vdW-DF gives a two-dimensional (2D) nanosheet of rhombohedral GeCr<sub>2</sub>SiTe<sub>6</sub> in R3 (2 layers) an ionization energy of 5.06 eV.
PBEsol predicts that cubic AgCuNiSn in F-43m has a density of states N(E) averaged over approximately E<sub>F</sub> ± 0.2 eV of 0.390 states/eV per atom, a mean Fermi velocity ⟨v<sub>F</sub>⟩ of 8.425 10⁵ m/s, a VRH shear modulus G of 30.36 GPa, a modulus of elasticity (Hill average) of 84.97 GPa, an elastic stiffness c11 of 149.8 GPa and an elastic stiffness c12 of 135.8 GPa.
PBE predicts that the (11-20) face of trigonal CaMn<sub>2</sub>P<sub>2</sub> in P-3m1 (3.7 Å film) has a work function φ of 3.37 eV.
HSE06+D3(BJ) predicts that rhombohedral tetraaluminium tricarbide has a calculated smallest direct gap of 2.936 eV.
PBEsol gives HfTiSi4 in Amm2 a V/N of 15.0 Å3/atom.
PBE predicts that a Ba atom occupying a Sr lattice site (BaSr) in cubic strontium titanium trioxide (1 in 8) (remark: doubtful: it includes the strain energy of another functional's geometry) has a substitution energy E<sub>sub</sub> of 0.29 eV.
PBEsol predicts that the (101) face of tetragonal titanium(II) hydride (7.6 Å film) has a surface energy γ of 1.53 J m-2.
PBEsol gives a Bi atom occupying a Se lattice site (BiSe) (site 4 of 6) in triclinic Cd<sub>3</sub>HgZnSe<sub>5</sub> in P1 (1 in 20) a calculated gap between the highest occupied and lowest unoccupied levels of 0.000 eV.